Computed values

HSE06 on r²SCAN geometries gives an In atom (neighbours O at 2.06, 2.06, 2.08 and 2.12 Å; nearest metal Zn at 3.17 Å; 3.74 Å from the defect) at an O vacancy (charge +1; the missing O was bonded to 1 In, 1 Ga and 1 Zn; nearest metals Ga at 1.5 Å, Zn at 2.0 Å, In at 2.4 Å, Zn at 3.0 Å and In at 3.6 Å) in InGaZnO4 in a low-density amorphous state at 5.24 g/cm³ (remark: a learned potential made the glass; this form is never the stable one in HSE06) an integrated s spin density within the atom's PAW sphere of 0.003 electrons, a spin-up minus spin-down p occupancy of the atom's PAW sphere of 0.002 electrons and an on-site d spin population (PAW sphere) of 0.001 electrons.